{"compound": "Al₄BiAs₂Sb(112̄0)", "space_group": "R3m", "system": "8.5 Å slab", "method": "PBE+D3", "remark": "doubtful: it includes the strain energy of another functional's geometry", "specific surface energy [J/m²]": 0.7}
{"compound": "indium monotelluride (InTe)", "system": "thin (001)-oriented layer, thickness ≈ 9 Å, Ga substituted for the outermost In", "method": "RPBE", "mean density of states in a window of roughly ±0.2 eV centred on EF [states/eV per atom]": 0.523}
{"compound": "In2Ga2AlAs5", "space_group": "Cm", "system": "(010) surface, 6.2 Å film", "method": "DFT (PBEsol)", "mean nearest-neighbour (NN) spacing [Å]": 2.490, "film thickness (nucleus to nucleus) [Å]": 4.824, "min. internuclear distance [Å]": 2.432}
{"compound": "Ge4SSeTe2", "space_group": "Cm", "system": "(010) surface, 4.0 Å film", "method": "HSE06@PBE", "electron affinity χ [eV]": 3.7}